DFT results

ordered Al1.5Ga0.5NAs in Cmm2 | HSE06 hybrid DFT | heat of formation -0.5 eV per atom
NbSi2C3 in P3m1 | DFT (PBEsol) | heat of formation 0.0 eV per atom
ZrNi2Sb in P63/mmc | SCAN | heat of formation -0.7 eV per atom
MgHfO3 in R-3 | DFT-LDA (remark: doubtful: it includes the strain energy of another functional's geometry) | heat of formation -3.6 eV per atom
TiCoMo in Imma | PET-OMat-S (machine-learned potential) | heat of formation -0.1 eV per atom
Pd4AgGaP in P4/mmm | HSE06 hybrid DFT | heat of formation -0.6 eV per atom
K3NbSe4 in I-43m | DFT (PBEsol) | heat of formation -1.1 eV per atom
CaPS3 in R-3 | r²SCAN+D3(BJ) | heat of formation -1.3 eV per atom
Ag5Li in Pmmm | r2SCAN meta-GGA | heat of formation -0.1 eV per atom
Au2Ag2Al in I4/mmm | PET-MAD-S 1.6 (machine-learned potential) | heat of formation -0.2 eV per atom
LaAg2Ga2 in I4/mmm | DFT-LDA | heat of formation -0.5 eV per atom
Sc2SbTe in P4/mmm | DFT-LDA | heat of formation -1.2 eV per atom
TiV5Al2C4 in P3m1 | DFT (PBEsol) | heat of formation -0.6 eV per atom
chalcopyrite ZnGeAs2 | vdW-DF3-opt2 | heat of formation -0.1 eV per atom; vs measured: formation enthalpy -73.2 kJ/mol
Tl2PbI3Cl in Cm | SevenNet-0 (machine-learned potential) (remark: doubtful: it relaxed to a cell whose proportions differ from the given one's by over 8%) | heat of formation -0.9 eV per atom
W3Mo2Ru in P4/mmm | MS0 | heat of formation 0.1 eV per atom
MgPd2Ga in Cmcm | r2SCAN meta-GGA | heat of formation -0.7 eV per atom
hexagonal OsB2 | r2SCAN meta-GGA | heat of formation -0.2 eV per atom
SrAuZn2Sn in I4mm | vdW-DF-C09 | heat of formation -0.4 eV per atom
CuAu2SbSe4 in I-4 | DFT-LDA (remark: doubtful: it includes the strain energy of another functional's geometry) | heat of formation 0.0 eV per atom
ordered LaRu2Si1.5Ge0.5N in Amm2 | DFT-LDA (remark: doubtful: it includes the strain energy of another functional's geometry) | heat of formation -0.9 eV per atom
MgZn2S3 in R3m | MACE-MPA-0 (machine-learned potential) | heat of formation -1.0 eV per atom
Ba2Ag3In in Cm | HSE06 hybrid DFT (remark: doubtful: it includes the strain energy of another functional's geometry) | heat of formation -0.3 eV per atom
KTlGe in P-6m2 | r2SCAN meta-GGA | heat of formation -0.1 eV per atom